Calculated properties

Task: estimate the r2SCAN result for interstitial Fe in C (Fd-3m) (neutral, 2 unpaired electrons).
Answer: dNN(Fe–C) 1.73 Å, bond-stretching force constant k between Fe and its nearest C neighbor 29.3 eV/Å², 2nd to 3rd shortest Fe–C interatomic distance 1.79 Å, Fe–C stretching force constant for the 2nd to 3rd nearest C atoms 22.1 eV/Å², Fe–C distance (4th to 6th nearest C atoms) 1.84 Å and bond-stretching force constant k between Fe and its 4th through 6th closest C atoms 17.2 eV/Å²

Task: estimate the r2SCAN + transition-state theory with a kT/h prefactor result for oxygen vacancy (V_O) close to the interface between amorphous HfO₂ and amorphous InGaZn₄O₇ (0.9 Å into the amorphous InGaZn4O7 from interface 2, total charge +1, reaction: H in the O vacancy → the vacancy + H on a nearby anion) (remark: one path at one site in one model; an end point may not be fully relaxed; not checked against measurements).
Answer: decadic logarithm of the forward rate constant in 1/s, corrected for zero-point energy, at 125 °C -0.3, decadic logarithm of the forward rate constant in 1/s, corrected for zero-point energy, at 400 °C 5.3, log10 of the ZPE-corrected reverse rate constant in s⁻¹ at 125 °C 0.0 and log10 of the ZPE-corrected reverse rate constant in s⁻¹ at 400 °C 5.5

Q: What does ωB97M-V/SMD//B3LYP-D4 give for the first intermediate in the aqueous cleavage of the Si-O bond of SiF3-OSiH3 (a cluster model of SiO2) by water (helped by H2PO4⁻) (3 further explicit waters, etchant at 1 mol/L, associative path; at this point: adduct)?
A: The WBI(Si–O_leaving) is 0.70, the central Si atomic charge (IAO) is 2.02 e and the net atomic charge of the leaving O from IAO population analysis is -1.02 e.

Q: What does HSE06 ΔSCF on r2SCAN geometries give for a Zn atom (with a share of the trapped electrons; neighbours O at 1.98, 2.00 and 2.02 Å; nearest metal Zn at 2.52 Å; 1.86 Å from the defect) at an O vacancy (charge 0; the missing O was bonded to 4 Zn; nearest metals Zn at 1.5 Å, Zn at 1.8 Å, Zn at 1.9 Å, Zn at 3.2 Å and Zn at 3.3 Å) in amorphous In-Ga-Zn oxide (In:Ga:Zn = 1:1:4) (remark: not checked against measurements; a learned potential made the glass)?
A: The zinc 2p core-level binding energy minus its mean value in the film without defects is -0.14 eV.

Q: What does r2SCAN on r2SCAN+rVV10 geometries give for a C atom (in C2H5O; bonded to 2 H, O and C) of reacted SiMe3(OEt) (split into C3H9Si (on O) and C2H5O (on Mo)) on 0.5 ML O(3-fold hollow)/Mo(110)-(2×1) (coverage 0.89 per nm²) (remark: other products may be lower)?
A: The ground-state QTAIM charge of C is 0.40 e, the Q_Bader of C (final state, incl. core-hole charge) is -0.66 e and the adsorbate Bader electron gain in the core-hole state (overstates charge transfer) is 0.43.

Task: estimate the HSE06 (relaxed in HSE06) result for the N dopant at the O site of amorphous Ga-Zn-O with cation ratio Ga:Zn = 5:1 (at an O site originally bonded to Ga at 1.83 Å, Ga at 1.84 Å, Ga at 1.92 Å) (remark: a learned potential made the glass; not checked against measurements, and a related check on crystals missed; the RPA puts such levels lower in energy; one site in one model).
Answer: transition level ε(+/−) measured down from the CBM 2.03 eV

Q: What does HSE06 on r2SCAN geometries give for an In atom (with a share of the trapped electrons; neighbours O at 2.11, 2.21, 2.31 and 2.52 Å; nearest metal Ga at 2.56 Å; 3.98 Å from the defect) at interstitial H (charge -1; as a hydroxyl; nearest metals Ga at 2.5 Å, In at 2.7 Å, Ga at 2.8 Å, In at 3.0 Å and Zn at 3.1 Å) in amorphous In-Ga-Zn-O (In:Ga:Zn = 1:1:2) (remark: such values missed their lab check, which had only other elements; a learned potential made the glass; the structure isn't a minimum in HSE06; metals trap two of the electrons, and in HSE06 such forms are almost never as stable as charge +1; includes a lasting rearrangement of the glass)?
A: The ¹¹⁵In NQCC (C_Q) is -398 MHz and the quadrupolar asymmetry parameter ηQ is 0.14.

Q: What does HSE06 give for P42/nmc tetragonal ZrO₂ containing 12.5% aluminum and 6.25% molybdenum on the metal sites (stress-free, one quasi-random Zr26Al4Mo2O64 cell) (remark: not checked against measurements; the tetragonal cell is distorted, and is tetragonal only on average)?
A: The pseudocubic lattice parameter, shortest axis is 5.031 Å, the intermediate pseudocubic lattice constant is 5.053 Å and the pseudocubic long-axis length is 5.236 Å.

Q: What does r2SCAN give for rock salt Ga0.75Sc0.25N with Lu on 4.17% of the cation sites (stress-free, one quasi-random Ga34Sc12Lu2N48 cell) (remark: not checked against measurements)?
A: The a-axis lattice constant is 4.325 Å.

Task: estimate the r2SCAN ΔSCF result for an In atom (neighbours O at 2.04, 2.13, 2.14, 2.18 and 2.30 Å; nearest metal Zn at 3.14 Å; 3.21 Å from the defect) at interstitial H (charge +1; as a hydroxyl; nearest metals Zn at 2.5 Å, Zn at 2.6 Å, Zn at 2.6 Å, In at 2.7 Å and In at 3.2 Å) in amorphous InGaZnO4 of low density (5.24 g/cm³) (remark: not checked against measurements; a learned potential made the glass; includes a lasting rearrangement of the glass; without the cell's charged background, about 0.2 eV higher per unit of positive charge).
Answer: indium 3d core-level binding energy minus its mean value in the film without defects -0.11 eV

Q: What does PBEsol on r2SCAN geometries give for amorphous Ta₄₀W₃₅Si₂₅ with an W vacancy (mean over sites) (remark: not checked against measurements; a learned potential made the glass; only 2 sites gave a value; sites were chosen for an easy hop of the host's atom)?
A: The ΔEf relative to bulk tungsten is 1.77 eV.

Q: What does HSE06 on r2SCAN geometries give for the 36 Ga atoms in amorphous In-Ga-Zn oxide (In:Ga:Zn = 1:3:2) (defect-free, quenched sample 3) (remark: such values missed their lab check; a learned potential made the glass)?
A: The avg. ⁷¹Ga QCC magnitude (C_Q, all sites) is 18.7 MHz, the magnitude of the ⁷¹Ga quadrupole coupling constant C_Q averaged over the 22 atoms with 4 O nearest neighbors is 19.5 MHz and the magnitude of the ⁷¹Ga quadrupole coupling constant C_Q averaged over the 14 atoms with 5 O nearest neighbors is 17.3 MHz.

Q: What does r2SCAN + T-matrix and Boltzmann transport give for Cr_Mg in MgO (Fm3̄m) (charge +1, 3 unpaired electrons, no free-carrier scattering, 1e20 defects/cm³) (remark: this method missed its lab check on dopants that give free carriers; the defect's scattering is probably a little low; leaves out scattering by the defect's spin or reorientation)?
A: The mean defect scattering rate of 2 THz phonons is 0.10 ns⁻¹, the mean defect scattering rate of 3 THz phonons is 0.49 ns⁻¹, the mean defect scattering rate of 4 THz phonons is 1.7 ns⁻¹, the mean defect scattering rate of 6 THz phonons is 19 ns⁻¹, the mean defect scattering rate of 8 THz phonons is 53 ns⁻¹ and the mean defect scattering rate of 12 THz phonons is 73 ns⁻¹.

Task: estimate the RPBE ΔSCF on r2SCAN+rVV10 geometries result for a C atom (bonded to H and 2 C, and to W of the surface; C-C 1.43 to 1.47 Å, C-surface W 2.20 Å; one of 3 alike) of intact adsorbed benzene on W(110) (clean surface) (coverage 0.88 per nm²) (remark: not checked against measurements).
Answer: core-level C 1s binding-energy shift (relative to C bonded to H and 2 C in gaseous C6H6, after adding the adsorbate-free surface's work function) -1.68 eV

Q: What does r2SCAN give for a Ga atom (bonded to 5 O at 1.87 to 2.08 Å) in Ga₂O₃ with an amorphous structure (defect-free, quenched sample 1) (remark: such values missed their lab check; a learned potential made the glass)?
A: The ⁷¹Ga quadrupolar coupling constant C_Q is 7.5 MHz and the quadrupolar asymmetry parameter ηQ is 0.76.

Q: What does r2SCAN on r2SCAN+rVV10 geometries give for fluorinated rutile TiO2(110), with 5.2 terminal F and 5.2 bridging F per nm² (remark: one of several forms of this termination; the surface is metastable, as it has a lower form)?
A: The ε∞,⊥ (thin-slab center, field along the surface normal) is 6.0.